{"formula": "AgScSe2", "sg": "P3m1, trigonal", "xc": "r²SCAN+rVV10", "K0 [GPa]": 66}
{"formula": "ScNiZn", "sg": "Pnma, orthorhombic", "xc": "r²SCAN", "K0 [GPa]": 113}
{"formula": "LaOs2Si2", "sg": "I4/mmm, tetragonal", "xc": "r²SCAN", "K0 [GPa]": 139}
{"formula": "ordered Cd0.5Zn0.5S", "sg": "P-4m2, tetragonal", "xc": "r²SCAN+rVV10", "K0 [GPa]": 71}
{"formula": "ordered Mn3Ge0.5Si0.5", "sg": "P4/mmm, tetragonal", "xc": "r²SCAN", "K0 [GPa]": 139}
{"formula": "Ni2GaAs", "sg": "P2_1/c, monoclinic", "xc": "r²SCAN", "K0 [GPa]": 140}
{"formula": "HfPdCu", "sg": "I4mm, tetragonal", "xc": "r²SCAN", "K0 [GPa]": 164}
{"formula": "Zn3In2Te6", "sg": "R3, rhombohedral", "xc": "r²SCAN+rVV10", "K0 [GPa]": 37}
{"formula": "β-MoSi2", "sg": "P6222", "xc": "r²SCAN", "K0 [GPa]": 222, "measured": "MoSi2 (tetragonal, I4/mmm): bulk modulus = 188.7 GPa (298 K, sample density 5.966 g/cm3, about 95% dense)"}
{"formula": "La2Te2S", "sg": "Pnma, orthorhombic", "xc": "r²SCAN+rVV10", "K0 [GPa]": 59}
{"formula": "Pt5InSi", "sg": "P4/mmm, tetragonal", "xc": "r²SCAN", "K0 [GPa]": 221}
{"formula": "Ni3Cu2Al", "sg": "P4mm, tetragonal", "xc": "r²SCAN", "K0 [GPa]": 187}